Formula  Space group  Case  Theory  Remark  Result
ordered Sn0.25Si0.75O2  P3  -  LDA  doubtful  harmonic mean of the directional hole effective masses 2.342 m0
1T-SnSe2  P-3m1  +1.8% shear strain between [1-100] and [0001]  rev-vdW-DF2  doubtful: the gap is so narrow that the bands may be inverted  harmonic mean of the directional hole effective masses 0.593 m0
SnZrBa2O6  P4/mmm  -2.4% biaxial strain in the (001) plane  LDA  doubtful  harmonic mean of the directional hole effective masses 1.361 m0
lutetium orthoniobate  P-4m2  -  PBE  -  harmonic mean of the directional hole effective masses 1.479 m0
magnesium silicon nitride  R3m  -  PBE  doubtful  harmonic mean of the directional hole effective masses 0.875 m0
GeSi7C8  P3m1  -  PBE  -  harmonic mean of the directional hole effective masses 0.623 m0
SnCdBr4  C2/m  -  GLLB-SC  -  harmonic mean of the directional hole effective masses 1.288 m0
HfSnPb2O6  R3m  -  PBE  -  harmonic mean of the directional hole effective masses 1.810 m0
Al3YLa2O9  P-3m1  +1.6% uniaxial strain along [11-20], other dimensions held  AM05  -  harmonic mean of the directional hole effective masses 0.859 m0
calcite-type zinc(II) carbonate  -  -  PW91  -  harmonic mean of the directional hole effective masses 1.744 m0
hafnium dioxide  P42/nmc  +3% biaxial strain in the (001) plane  AM05  doubtful  harmonic mean of the directional hole effective masses 1.408 m0
Cd2V2O7  Fd-3m  -  PBE  doubtful  harmonic mean of the directional hole effective masses 0.908 m0
ordered Sn0.5Ge0.25Si0.25O2  Pm  -0.75% biaxial strain in the (001) plane  PBEsol  -  harmonic mean of the directional hole effective masses 1.626 m0; strain energy E_s 1.202 meV per atom; average in-plane stress (tensile positive) -2.247 GPa
ordered BaZr0.5Ti0.5O3  P4/mmm  -  PBEsol  -  harmonic mean of the directional hole effective masses 1.219 m0
cadmium diphosphide  I4122  -  PBEsol  -  harmonic mean of the directional hole effective masses 0.662 m0
zincblende aluminium phosphide  F-43m  on the lattice of GaP  TASK  -  harmonic mean of the directional hole effective masses 0.385 m0